Calculated properties

formula, space group, case, theory, theoretical energy band gap [eV]
La₂GeCl₂, R3̄m, -, HSE06+D3(BJ), 0.8
Ni₂CuIn₅, Imm2, -, WC, 0.0
Mg3Sn4GeO8, Pm, at 1.5 GPa, HSE06, 1.0
CdHgZn6Te8, Cm, +1.5% uniaxial strain along [010], HSE06, 1.5
Hf₃ScBi₂As₂, P3m1, -, optB88-vdW, 0.0
Sc₄In₃N₇, I4/mmm, "(001) biaxial strain, ε_∥ = +1%, ε_⊥ = 0", r2SCAN, 0.9
BaMgAg₂Al, I4̄m2, uniaxial [110] strain of +1%, HSE06, 0.0
Na₆H₄ClF, C2/m, -, evGW0@r²SCAN, 7.0